First-principles data

N vacancy near the pseudomorphic Al₀.₂₅Ga₀.₇₅N/GaN(0001) interface, 6.0 Å into the Al₀.₂₅Ga₀.₇₅N from interface 1, the Ga-face (0001) of GaN against Al₀.₂₅Ga₀.₇₅N, site bonded to 1 Al + 3 Ga / HSE06 (remark: one site in one model; shallow levels aren't counted) / preferred charge state in the p-type limit (Fermi level at the GaN VBM) 3 e / q(EF = E_CBM), GaN 1 e